r²SCAN+rVV10 gives the band of the Ge-Cl stretch of Cl bonded to Ge (one mode per cell) at the reacting site before the step GeH4(g) + Cl* → GeH3* + HCl(g) (at a surface Ge atom next to Si) on Cl-covered Si(001)-2×1 (2.4 nm² cell) (remark: not checked against measurements; this method's intensities are noisy on Si and Ge, and weak ones by twofold or more) an infrared intensity (per cell, field normal to the surface) of 8.2 km/mol.